Crystal & Space group & Functional & Volume [Å³/atom] \\
\hline
SrCa8Pd6 & R-3 & r2SCAN & 26.5 \\